{"compound": "ordered GaTe0.5Se0.5", "space_group": "P-6m2, no. 187", "system": "(0001) in-plane biaxial strain of +2.4%", "method": "PBE+D3(BJ)", "a-axis length [angstrom]": 4.032, "lattice constant c [angstrom]": 15.89, "calculated density [g/cm³]": 5.136, "average nearest-neighbor distance [angstrom]": 2.528, "shortest Te–neighbor distance in the first coordination shell [angstrom]": 2.662, "longest Te–X distance (X = first-shell neighbor) [angstrom]": 2.662}
{"compound": "PtNi7Si8", "space_group": "Cm", "method": "DFT-PBE", "a-axis length [angstrom]": 11.39, "b-axis length [angstrom]": 6.745, "lattice constant c [angstrom]": 5.264, "calculated density [g/cm³]": 6.819, "average nearest-neighbor distance [angstrom]": 2.304, "cell angle beta (conventional cell) [°]": 90.12}
{"compound": "Si2 Ta1 Zr1", "space_group": "R-3m, no. 166", "method": "DFT-PBEsol", "a-axis length [angstrom]": 3.691, "lattice constant c [angstrom]": 18.04, "calculated density [g/cm³]": 7.686, "average nearest-neighbor distance [angstrom]": 2.585, "shortest Zr–neighbor distance in the first coordination shell [angstrom]": 2.655, "longest Zr–X distance (X = first-shell neighbor) [angstrom]": 2.655}
{"compound": "half-Heusler MgCuSb", "method": "DFT-PBE", "a-axis length [angstrom]": 6.252, "calculated density [g/cm³]": 5.698, "average nearest-neighbor distance [angstrom]": 2.707, "lab value": "a = 6.15 Å"}
{"compound": "Re1 Te8 Ti3", "space_group": "P-6m2, no. 187", "system": "pressurized to 0.5 GPa", "method": "rev-vdW-DF2", "a-axis length [angstrom]": 3.697, "lattice constant c [angstrom]": 26.79, "calculated density [g/cm³]": 7.073, "average nearest-neighbor distance [angstrom]": 2.761, "average distance from the Te site to its 3 nearest neighbors [angstrom]": 2.762}
{"compound": "C1 Nb1 Si1 W1", "space_group": "R3m, no. 160", "method": "DFT (r2SCAN)", "a-axis length [angstrom]": 3.130, "lattice constant c [angstrom]": 19.30, "calculated density [g/cm³]": 9.642, "average nearest-neighbor distance [angstrom]": 2.270, "shortest Si–neighbor distance in the first coordination shell [angstrom]": 2.674, "longest Si–X distance (X = first-shell neighbor) [angstrom]": 3.130}
{"compound": "TiAuCu2", "space_group": "P4/mmm", "system": "-2% biaxial strain in the (001) plane", "method": "DFT-PBEsol", "a-axis length [angstrom]": 3.081, "lattice constant c [angstrom]": 5.853, "calculated density [g/cm³]": 11.11, "average nearest-neighbor distance [angstrom]": 2.617, "shortest Ti–neighbor distance in the first coordination shell [angstrom]": 2.608, "longest Ti–X distance (X = first-shell neighbor) [angstrom]": 3.081}
{"compound": "Bi2 Ni2 Sr1 Ti1", "space_group": "R3m, no. 160", "system": "(0001) in-plane biaxial strain of +0.8%", "method": "DFT-PBEsol", "a-axis length [angstrom]": 4.406, "lattice constant c [angstrom]": 23.71, "calculated density [g/cm³]": 8.385, "average nearest-neighbor distance [angstrom]": 2.570, "shortest Ti–neighbor distance in the first coordination shell [angstrom]": 2.278, "longest Ti–X distance (X = first-shell neighbor) [angstrom]": 2.278}
{"compound": "ordered W0.75Mo0.25O3", "space_group": "P4, no. 75", "system": "[001] axis strained uniaxially by +2%", "method": "DFT-PBEsol", "a-axis length [angstrom]": 5.222, "lattice constant c [angstrom]": 8.040, "calculated density [g/cm³]": 6.358, "average nearest-neighbor distance [angstrom]": 1.822, "shortest O–neighbor distance in the first coordination shell [angstrom]": 1.727, "longest O–X distance (X = first-shell neighbor) [angstrom]": 1.902}
{"compound": "BiPd", "space_group": "P63/mmc", "method": "DFT-PBEsol", "a-axis length [angstrom]": 4.263, "lattice constant c [angstrom]": 5.617, "calculated density [g/cm³]": 11.85, "average nearest-neighbor distance [angstrom]": 2.821, "shortest Pd–neighbor distance in the first coordination shell [angstrom]": 2.808, "longest Pd–X distance (X = first-shell neighbor) [angstrom]": 2.834, "lab value": "a = 4.23, c = 5.69 Å (sobolevskite), density = 11.88 g/cm³ (sobolevskite, X-ray density)"}
{"compound": "I1 Mg1 S2 Sc1", "space_group": "I-4m2, no. 119", "system": "(001) in-plane biaxial strain of -1.5%", "method": "DFT (r2SCAN)", "a-axis length [angstrom]": 4.205, "lattice constant c [angstrom]": 14.98, "calculated density [g/cm³]": 3.265, "average nearest-neighbor distance [angstrom]": 2.562, "shortest S–neighbor distance in the first coordination shell [angstrom]": 2.456, "longest S–X distance (X = first-shell neighbor) [angstrom]": 2.465}
{"compound": "As1 S1 Se2 Tl3", "space_group": "Cm, no. 8", "system": "[001] axis strained uniaxially by -0.8%", "method": "DFT-PBE", "a-axis length [angstrom]": 7.873, "b-axis length [angstrom]": 10.09, "lattice constant c [angstrom]": 6.320, "calculated density [g/cm³]": 6.712, "average nearest-neighbor distance [angstrom]": 2.641, "shortest Tl–neighbor distance in the first coordination shell [angstrom]": 3.017}